Calculated properties

Within DFT-HSE06, TaVO₄ (Cmmm) is found to have a volume of 11.1 Å³/atom.
Within DFT-PBEsol, Ruddlesden-Popper SrLa2Al2O7 (I4/mmm) is found to have a volume of 11.9 Å³/atom.